DFT results

formula & theory & remark & amorphous limit of thermal conductivity (Cahill–Pohl) at 300 K [W/m-K] & Cahill-Pohl lower limit to the thermal conductivity at high T [W/m-K] & P-wave velocity VP [km/s] & transverse speed of sound [km/s] \\
\hline
Si52C23H18B7 glass (ρ = 1.902 g/cm³) & r²SCAN+rVV10 & a learned potential made the glass & 1.1 & 1.4 & 6.99 & 4.35 \\